HSE06 on r2SCAN geometries run on InGaZnO4 (amorphous), O atom (bonded to 1 In and 2 Ga; 3.66 Å from the defect) at an O vacancy (charge 0; the missing O was bonded to 1 In, 2 Ga and 1 Zn; nearest metals In at 1.6 Å, Zn at 2.0 Å, Ga at 2.3 Å, Ga at 2.5 Å and Ga at 2.8 Å) (remark: such values missed their lab check; a learned potential made the glass) finished: oxygen-17 quadrupolar coupling C_Q = 5.08 MHz